According to r²SCAN, Rb2PdF3Cl [Amm2] (on the lattice of K2PdF3Cl) has a bulk modulus B of 40 GPa.